According to DD-PBE0 on HSE06 geometries, silver on a lattice site in cubic diamond (C) (charge -1, spin 1, about C3v symmetry, nucleus: Ag with 12 C at 1.89 to 2.57 Å, part of the defect and with the most spin) (remark: transition-metal guests' couplings missed their lab check; the orbital term is left out, and may be large) has an axial ¹⁰⁷Ag hyperfine coupling b (A∥ = a + 2b) of 18.3 MHz.